{"compound": "ordered GeSe₀.₂₅S₀.₇₅", "space_group": "P1̄, #2", "system": "Ni interstitial, an ordered alloy", "method": "r2SCAN+rVV10", "distance from the Ni atom to its nearest neighbour, S (charge +1) [Å]": 2.19, "distance from the Ni atom to its nearest neighbour, S (charge 0) [Å]": 2.14, "distance from the Ni atom to its nearest neighbour, S (charge -2) [Å]": 2.15}